First-principles data

Crystal & System & Method & Remark & Result \\
\hline
α-cristobalite SiO2(101) with 4.9 OCH3 per nm² & reaction C-H* + RuO4 → C-(RuO4·H)*, 1.63 nm² cell, gas at 10 Pa & transition-state theory on r²SCAN+rVV10 & this method missed its lab check on sticking probabilities & Arrhenius activation energy of the reaction from the adsorbed state at 250 °C 0.81 eV; log10 of the first-order pre-exponential factor for reaction of the adsorbed species in s⁻¹ at 250 °C 11.0; log10 of the forward rate constant from the adsorbed state (s⁻¹) at 250 °C 3.2; log10 of the reverse rate constant in s⁻¹ at 250 °C -6.1; log10 of the reaction probability per impingement at T = 250 °C -8.4 \\
bare Ru(0001) & reaction Ru(EtCp)2 → C14H17Ru* + H* (by C-H scission; Ru(EtCp)2 = bis(ethylcyclopentadienyl)ruthenium) at a full inhibitor layer of phenol (bound by phenol → C6H5O* + ½ H2; 2.5 per nm²), less one molecule per cell,, 1.57 nm² cell, gas at 10 Pa & transition-state theory on optB88-vdW//r²SCAN+rVV10 & not checked against measurements; an unconfirmed saddle; with estimated vibrations & Arrhenius activation energy of the reaction from the adsorbed state at 250 °C 0.60 eV; log10 of the forward rate constant from the adsorbed state (s⁻¹) at 250 °C 7.1; log10 of the reverse rate constant in s⁻¹ at 250 °C 3.2; log10 of the reaction probability per impingement at T = 250 °C -1.3 \\
clean W(110) & reaction MoO2(acac)2 → MoO(acac)2* + O* (MoO2(acac)2 = bis(acetylacetonato)dioxomolybdenum) at a full inhibitor layer of (dimethylamino)trimethylsilane (bound by SiMe3(NMe2) → SiC5H14N* + ½ H2; 2.0 per nm²), supercell area 1.48 nm², p_gas = 10 Pa & transition-state theory on rev-vdW-DF2//r²SCAN+rVV10 & not checked against measurements; the inhibitors move aside, over an unknown barrier; with estimated vibrations & Arrhenius activation energy of the reaction from the adsorbed state at 250 °C 0.90 eV; log10 of the forward rate constant from the adsorbed state (s⁻¹) at 250 °C 4.8; log10 of the reverse rate constant in s⁻¹ at 250 °C -0.2; log10 of the reaction probability per impingement at T = 250 °C 0.0 \\
TiN (100), bare & reaction [C4H9S]* + NiCp2 → C5H5* + [C4H9S]Ni(C5H5) (NiCp2 = bis(cyclopentadienyl)nickel) at a full inhibitor layer of butanethiol (bound by BuSH → C4H9S* + ½ H2; 5.6 per nm²), less one molecule per cell,, supercell area 1.78 nm², p_gas = 10 Pa & transition-state theory on rev-vdW-DF2//r²SCAN+rVV10 & not checked against measurements; from a constrained structure, not a true saddle; the reference layer relaxed to a lower form; with estimated vibrations & Arrhenius activation energy of the reaction from the adsorbed state at 250 °C 4.33 eV; log10 of the forward rate constant from the adsorbed state (s⁻¹) at 250 °C -28.8; log10 of the reaction probability per impingement at T = 250 °C -42.6 \\
clean Cu(111) & reaction Ru(chd)(CO)3 → Ru(chd)(CO)2* + CO* (Ru(chd)(CO)3 = tricarbonyl(1,3-cyclohexadiene)ruthenium) at a full inhibitor layer of 3-hexyne (bound by hexyne → C6H9* + ½ H2; 2.7 per nm²), supercell area 1.48 nm², p_gas = 10 Pa & transition-state theory on r²SCAN+rVV10 & not checked against measurements; with estimated vibrations & Arrhenius activation energy of the reaction from the adsorbed state at 250 °C 1.55 eV; log10 of the first-order pre-exponential factor for reaction of the adsorbed species in s⁻¹ at 250 °C 12.5; log10 of the forward rate constant from the adsorbed state (s⁻¹) at 250 °C -2.5; log10 of the reverse rate constant in s⁻¹ at 250 °C 2.6; log10 of the forward rate per site in s⁻¹ at 250 °C, ignoring the reverse reaction -12.4 \\
bare Mo(110) & reaction MoF6 → MoF4* + F* + F* at a full inhibitor layer of butylphosphonic acid (bound by BuPO3H2 → PC4H10O3* + ½ H2; 5.9 per nm²), 1.54 nm² cell, gas at 10 Pa & transition-state theory on rev-vdW-DF2//r²SCAN+rVV10 & not checked against measurements; a higher saddle may lie on the way; an inhibitor lifts off the surface, over an unknown barrier; each molecule is taken to wait as the bound ion; from a constrained structure, not a true saddle; includes a rearrangement of the surface; the adsorbed precursor is ionized, so this holds only at about one per cell; the inhibitors move aside, over an unknown barrier; the top may be a constrained point on the way into the layer; with estimated vibrations & Arrhenius activation energy of the reaction from the adsorbed state at 400 °C 3.42 eV; log10 of the forward rate constant from the adsorbed state (s⁻¹) at 400 °C -13.3; log10 of the forward rate per site in s⁻¹ at 400 °C, ignoring the reverse reaction -15.8 \\
amorphous HfO2 with 6.7 OH per nm² & reaction C2H3O2* + H2O → AcOH + OH* at a full inhibitor layer of acetic acid (bound by AcOH + OH* → C2H3O2* + H2O; 6.7 per nm²), 1.19 nm² cell, gas at 10 Pa & transition-state theory on HSE06-D3(BJ)//r²SCAN+rVV10 & r2SCAN+rVV10 missed its lab check on layers' densities and losses; a lower path may exist; an unconfirmed saddle; one patch of a glass that a learned potential made; the top comes before the co-reactant splits; with estimated vibrations & Arrhenius activation energy of the reaction from the adsorbed state at 250 °C 1.24 eV; log10 of the forward rate constant from the adsorbed state (s⁻¹) at 250 °C 2.7; log10 of the reverse rate constant in s⁻¹ at 250 °C 10.2; log10 of the reaction probability per impingement at T = 250 °C -8.7 \\
hydroxylated m-ZrO2(-111) with 4.5 × 10¹⁴ bridging OH/cm² & reaction O-H* + Zr(NMe2)4 → O-Zr(NMe2)3* + HNMe2 (Zr(NMe2)4 = tetrakis(dimethylamido)zirconium) at a full inhibitor layer of acetylacetone (enol) (bound by Hacac + OH* → C5H7O2* + H2O; 3.0 per nm²), supercell area 1.33 nm², p_gas = 10 Pa & transition-state theory on ωB97M-V//r²SCAN+rVV10 & not checked against measurements; the inhibitors move aside, over an unknown barrier; with estimated vibrations & Arrhenius activation energy of the reaction from the adsorbed state at 250 °C 2.62 eV; log10 of the forward rate constant from the adsorbed state (s⁻¹) at 250 °C -18.4; log10 of the reverse rate constant in s⁻¹ at 250 °C 11.8; log10 of the reaction probability per impingement at T = 250 °C -31.2 \\
β-Si3N4(0001) with 6.0 OH and 6.0 NH per nm², carrying the product of O-H* + Mo(MeCp)(CO)2(NO) → O-Mo(CO)2(NO)* + MeCpH & reaction Mo(CO)2(NO)* + H2 → Mo(CO)(NO)(H2)* + CO, supercell area 1.50 nm², p_gas = 10 Pa & transition-state theory on rev-vdW-DF2//r²SCAN+rVV10 & not checked against measurements; a higher saddle may lie on the way; the precursor's own reaction is doubtful; the saddle may be that of another motion; the slab has a lower form & Arrhenius activation energy of the reaction from the adsorbed state at 250 °C 1.32 eV; log10 of the forward rate constant from the adsorbed state (s⁻¹) at 250 °C 1.5; log10 of the reverse rate constant in s⁻¹ at 250 °C 12.3; log10 of the reaction probability per impingement at T = 250 °C -13.2 \\
wurtzite ZnO(0001) surface hydroxylated with 5.6 OH/nm² at bridging sites & reaction Ru(tmm)(CO)3 → RuC7H6O3* (in which the surface's O-H bond parts; Ru(tmm)(CO)3 = tricarbonyl(trimethylenemethane)ruthenium) at a full inhibitor layer of (dimethylamino)trimethylsilane (bound by SiMe3(NMe2) + H* → SiC3H9* + C2H7N; 2.8 per nm²), supercell area 1.44 nm², p_gas = 10 Pa & transition-state theory on HSE06-D3(BJ)//r²SCAN+rVV10 & not checked against measurements; the polar slab has an unscreened field; with estimated vibrations & Arrhenius activation energy of the reaction from the adsorbed state at 250 °C 1.83 eV; log10 of the forward rate constant from the adsorbed state (s⁻¹) at 250 °C -4.6; log10 of the reverse rate constant in s⁻¹ at 250 °C 10.3; log10 of the forward rate per site in s⁻¹ at 250 °C, ignoring the reverse reaction -15.1 \\
a-Al2O3 with a surface OH coverage of 7.2 per nm² & reaction O-H* + MoO2Cl2 → O-MoO2Cl* + HCl at a full inhibitor layer of trimethoxy(phenyl)silane (bound by SiPh(OMe)3 + H* → SiC8H11O2* + CH4O; 1.8 per nm²), supercell area 1.11 nm², p_gas = 10 Pa & transition-state theory on ωB97M-V//r²SCAN+rVV10 & not checked against measurements; one patch of a glass that a learned potential made; the slab has a lower form; with estimated vibrations & Arrhenius activation energy of the reaction from the adsorbed state at 400 °C 0.77 eV; log10 of the forward rate constant from the adsorbed state (s⁻¹) at 400 °C 7.4; log10 of the reverse rate constant in s⁻¹ at 400 °C 12.1; log10 of the reaction probability per impingement at T = 400 °C -4.8 \\